Simulation summary

Formula; Space group; Case; Theory; Result
HfO6Si2; C222; -; DFT-PBE; longest distance from Hf to its first shell of neighbours 1.954 Å
hafnium titanate; C2/m; +1.5% strain applied along the [010] axis; DFT-PBEsol; "longest distance from Hf to its first shell of neighbours 2.126 Å; mean transverse strain -0.504 %"